HSE06 hybrid DFT gives a C vacancy with added 2 H near the interface of SiO2 on the polar faces of 4H-SiC (4H-SiC(0001) Si-face/SiO2, interface no. 1, 3.8 Å on the semiconductor side) (remark: one site in one model; shallow levels aren't counted) a most stable defect charge state at the valence-band edge of 4H-SiC of 2 e and a q(EF = EC), 4H-SiC of -2 e.